First-principles data

crystal & system & theory & remark & ¹⁷O quadrupolar coupling constant C_Q [MHz] & asymmetry η$_{Q}$ of the quadrupole coupling tensor \\
\hline
amorphous In-Zn mixed oxide with a molar In-to-Zn ratio of 1:2 & O atom (neighbours Zn at 1.91 Å (which has 3 O), Zn at 1.92 Å (4 O), Zn at 2.05 Å (4 O), In at 2.13 Å (6 O); 2.56 Å from the defect) at an O vacancy holding one H (charge +1; as H on metal; the missing O was bonded to 2 In and 2 Zn; nearest metals Zn at 1.9 Å, In at 2.1 Å, In at 2.3 Å, Zn at 2.9 Å and Zn at 3.5 Å) & HSE06 on r2SCAN geometries & such values missed their lab check; a learned potential made the glass; the sign means little, as η is near 1 & -2.24 & 0.82 \\